First-principles data

* Ag1 S1 Sb1 Se2 (space group Cmc2_1, #36): DFT-r2SCAN atomic volume 24.4 Å3/atom
* PbCd2S2Se (space group Cmc21): DFT (LDA) lowest optical-branch frequency at the BZ center (negative for an imaginary mode) 34.60 1/cm
* Be2CdZnTe4 (space group P3m1): DFT-PBEsol ΔHf -0.30 eV atom⁻¹
* As1 Ga3 In1 N1 P2 (space group Pmm2, #25), (001) biaxial strain, ε∥ = +3%, ε⊥ = 0: DFT-PBEsol lowest optical-branch frequency at the BZ center (negative for an imaginary mode) 75.55 1/cm